DFT results

r2SCAN+rVV10//rev-vdW-DF2 run on the reaction CH2CCHC* → CH2C* + CHC* on Ir(111) precovered with 3.9 C per nm², 1.03 nm² cell (remark: not checked against measurements; the layer rearranges into a higher form than its reference, and a lower one may exist; the search may have missed a lower arrangement of the layer) finished: energy of reaction with all species adsorbed separately = 0.54 eV
r2SCAN+rVV10 run on clean Ni(111), surface Ni atom (bonded to 9 Ni, and to Mo of the adsorbate; 0.2 Å below the adsorbate-free surface's top heavy atom) beside the adsorbed product of the step MoCl5 → MoCl4* + Cl*, surface coverage 1.20 nm⁻² (remark: the product may have lower forms) finished: shortest Ni–Ni bond length = 2.31 Å, d_max(Ni–Ni) = 2.49 Å, Ni–Mo(ads) bond length = 2.27 Å
r2SCAN+rVV10 run on initially bare GaAs(110), after adsorbing 0.7 HBr per nm², 1.35 nm² cell finished: avg. Bader partial charge prior to modification, surface Ga binding 1 added Br = 0.68 e, Q_Bader (mean, after modification) of surface Ga bonded to 1 added Br = 0.92 e, starting mean length of the surviving Ga–As back bonds at surface Ga to which 1 added Br will be bonded = 2.416 Å, mean d(Ga–As) of intact back bonds, post-modification, surface Ga with 1 added Br = 2.468 Å
rev-vdW-DF2 run on elementary step Mo(CH₂CHCH₂)₄* + O* ⟶ Mo(CH₂CHCH₂)₃(CH₂CHCH)* + OH* on O-precovered Mo(110) at 9.1 O per nm², surface cell area 1.75 nm² (remark: this method missed its lab check on clean surfaces' barriers) finished: E_act vs. separately adsorbed reactants = 1.48 eV